Simulation summary

Crystal; Symmetry; System; Method; Cell volume per atom [Å3/atom]
orthorhombic Ni5Al3; Cmmm; +2% equibiaxial strain in (100); r²SCAN+rVV10; 11.3
monoclinic Ni4AgSb; C2/m; -; DFT-PBEsol; 12.8